At the rVV10 level, YbPt5 (space group Cm) (remark: doubtful: it includes the strain energy of another functional's geometry) shows a ΔHf of -0.40 eV/atom.